Calculated properties

1. Lu2GeS4 (C2/m): r2SCAN+rVV10 electron effective mass m* 0.61 m0